Simulation summary

r²SCAN gives PdTa₂Si₂ in Immm a mass density of 11.61 g/cc, an average nearest-neighbor distance of 2.478 angstrom, an a of 3.773 angstrom, a b of 5.197 angstrom, a c lattice constant of 7.650 angstrom and a ⟨d_NN⟩ (Ta site, 15-fold coordination) of 2.961 angstrom.
r²SCAN gives Ru₃HfB in Pm3̄m a mass density of 11.95 g/cc, an average nearest-neighbor distance of 2.215 angstrom, an a of 4.091 angstrom and a ⟨d_NN⟩ (Ru site, 2-fold coordination) of 2.045 angstrom.
r²SCAN gives AgCu₄Y in F4̄3m a mass density of 8.411 g/cc, an average nearest-neighbor distance of 2.635 angstrom, an a of 7.088 angstrom and a ⟨d_NN⟩ (Cu site, 6-fold coordination) of 2.506 angstrom.
r²SCAN predicts that BiCaPb₂Br₂Cl in P4/mmm has a mass density of 5.783 g/cc, an average nearest-neighbor distance of 3.116 angstrom, an a of 6.231 angstrom, a c lattice constant of 6.350 angstrom and a ⟨d_NN⟩ (Bi site, 6-fold coordination) of 3.135 angstrom.
r²SCAN predicts that Bi₂CuLa in P4/nmm has a mass density of 9.588 g/cc, an average nearest-neighbor distance of 3.024 angstrom, an a of 4.593 angstrom, a c lattice constant of 10.19 angstrom and a ⟨d_NN⟩ (Cu site, 4-fold coordination) of 2.753 angstrom.
r²SCAN predicts that Al₂La₂Te in R3̄m has a mass density of 5.235 g/cc, an average nearest-neighbor distance of 2.999 angstrom, an a of 4.455 angstrom, a c lattice constant of 25.43 angstrom and a ⟨d_NN⟩ (Te site, 6-fold coordination) of 3.275 angstrom.
HSE06 predicts that MgZn3Sn4As8 in P1 has a mass density of 5.156 g/cc, an average nearest-neighbor distance of 2.525 angstrom, an a of 6.877 angstrom, a b of 7.244 angstrom, a c lattice constant of 8.369 angstrom and a ⟨d_NN⟩ (Sn site, 4-fold coordination) of 2.617 angstrom.
r²SCAN predicts that ZrTi2CuCd2 in I4/mmm has a mass density of 7.208 g/cc, an average nearest-neighbor distance of 2.868 angstrom, an a of 4.221 angstrom, a c lattice constant of 24.59 angstrom and a ⟨d_NN⟩ (Cd site, 12-fold coordination) of 3.019 angstrom.